Calculations on a C vacancy near the interface of Al2O3 on 4H-SiC(0001) (1.4 Å into the 4H-SiC from interface 1, the Si face, (0001), of 4H-SiC against Al2O3, at a site bonded to 4 Si) with HSE06 (remark: one site in one model; this method missed its lab check) yield an isotropic Si-29 hyperfine coupling of the atom with the most spin (charge state -1) of -381.8 MHz.